SevenNet-l3i5+D3(BJ) (machine-learned potential) predicts that MnFe2Al in No. 166 (ε_biax = +2% in the (11-20) plane) has a volume per atom of 11.4 Å³ per atom. DFT-PBE predicts that TaC in No. 194 (at the lattice parameters of TaN) has a near-Fermi-level density of states (DOS, window half-width ≈ 0.2 eV) of 0.622 states/eV per atom and a Fermi velocity averaged over the Fermi surface of 4.516 10⁵ m/s. EAM (force field) predicts that Co5Ag6Cu in No. 156 (remark: without LO-TO splitting) has a highest Γ-point phonon frequency of 275 cm⁻¹. DFT-PBEsol gives MoReS2Te2 in No. 44 (ε_biax = +1% in the (001) plane) an elastic strain energy of 1.016 meV per atom and an average in-plane normal stress (+ tensile, − compressive) of 0.664 GPa. DFT-PBEsol predicts that HfV3O8 in No. 10 has a density of 6.137 g/cc, an average nearest-neighbor distance ⟨dNN⟩ of 1.917 Å, an a-axis lattice constant of 4.588 Å, a unit-cell parameter b of 2.935 Å, a cell length c of 9.228 Å and a β angle of the conventional unit cell of 90.28 degrees. Measurements on BaZrO3 (cubic perovskite, Pm-3m) at ambient pressure find a smallest direct gap of 5.3 eV (Gamma-Gamma). GW (G₀W₀@PBE) predicts that cubic perovskite BaZrO3 (P = 1.5 GPa) has a calculated lowest direct band-gap energy E_dir of 4.850 eV. PET-OMAD-S (machine-learned potential) gives YLuO3 in P3m1 (-1% biaxial strain in the (0001) plane) a volume per atom of 12.8 Å³ per atom. DFT-r2SCAN predicts that LuYAl2O6 in No. 44 has a me* of 0.80 m_0.